According to scalar-relativistic r²SCAN, a pair of neutral Li and Ru atoms in vacuum (most stable electronic state found within the spin-unrestricted approach) has a twice the total spin projection (2S_z) at 0.1 Å of 1, a twice the total spin projection (2S_z) at 0.125 Å of 1, a twice the total spin projection (2S_z) at 0.15 Å of 1, a twice the total spin projection (2S_z) at 0.2 Å of 1, a twice the total spin projection (2S_z) at 0.25 Å of 1 and a twice the total spin projection (2S_z) at 0.3 Å of 1.